First-principles data

r²SCAN+rVV10 run on hydroxylated α-quartz SiO2(0001) with 9.7 geminal silanols per nm², etch step (*O)2Si(OH)2 + HCl(g) → (*O)SiCl(OH)2 + *OH (HCl breaking the Si-O back bond), 1.44 nm² surface cell finished: length of the new Si-Cl bond in the product = 2.05 Å, length of the new O-H bond in the product = 0.96 Å
r²SCAN+rVV10 run on Si(100)-(2×1) passivated with one Cl per dimer atom (two per dimer), etch step (*O)2(*SiCl)SiCl + HCl(g) → (*O)2SiCl2 + *SiHCl (HCl breaking the Si-Si dimer bond; O inserted in two of its back bonds), 1.18 nm² surface cell finished: length of the new Si-Cl bond in the product = 2.01 Å, length of the new Si-H bond in the product = 1.47 Å
r²SCAN+rVV10 run on Si0.5Ge0.5(100)-(2×1), with one H on each dimer atom, reaction Si-H* + HfCl4 → Si-Cl* + HfHCl3, 1.22 nm² cell (remark: one random arrangement of the alloy) finished: length of the new Si-Cl bond in the product = 2.08 Å
r²SCAN+rVV10 run on amorphous Si3N4 surface with 4.3 F/nm² and 4.3 NH/nm², etch step (*N)3SiF + HCl(g) → (*N)2SiClF + *NH (HCl breaking the Si-N back bond), Si center, neighbors before reaction F (1.58 Å), N (1.73 Å), N (1.77 Å) and N (1.80 Å), scission of the 1.77 Å bond, 1.16 nm² cell (remark: its edge-sharing tetrahedra may be unusually reactive; one patch of a glass that a learned potential made; one site of one small amorphous model; the surface is metastable, as it has a lower form) finished: length of the new Si-Cl bond in the product = 2.05 Å, length of the new N-H bond in the product = 1.00 Å
r²SCAN+rVV10 run on 4H-SiC(0001), with one OH on each top Si atom, etch step (*C)3Si(OH) + HCl(g) → (*C)2SiCl(OH) + *CH (HCl breaking the Si-C back bond), 0.98 nm² cell (remark: on the hexagonally stacked one of this polytype's two terraces) finished: length of the new Si-Cl bond in the product = 2.09 Å, length of the new C-H bond in the product = 1.08 Å